DFT results

Task: estimate the MGGAC result for CaPbAl₂O₅ (No. 8).
Answer: median optical transition energy 7.933 eV

Task: estimate the HSE06+D3(BJ) result for C₂₀H₂₀AsF₆O₄S₁₂ (No. 2) (at 3 GPa).
Answer: calculated energy gap 0.00 eV

Q: What does rVV10+SOC give for SrPb₂Te₃ (No. 164) (remark: without LO-TO splitting)?
A: The ω_max(Γ) is 130 cm-1.

Task: estimate the DFT-PBEsol result for ScHOSe (No. 11).
Answer: bulk modulus 78 GPa